DFT results

LDA run on CuNb in P4/mmm finished: average DOS within approximately ±0.2 eV of the Fermi level = 0.890 states/eV per atom, ⟨vF⟩ = 5.019 10⁵ m/s
vdW-DF-C09 run on Y3Pd3Zn2Cd in Amm2 finished: average DOS within approximately ±0.2 eV of the Fermi level = 0.696 states/eV per atom
GGA-PBEsol run on GaCuZr in P6_3/mmc finished: average DOS within approximately ±0.2 eV of the Fermi level = 0.791 states/eV per atom
HSEsol run on PdPt7 in Fm-3m finished: average DOS within approximately ±0.2 eV of the Fermi level = 1.023 states/eV per atom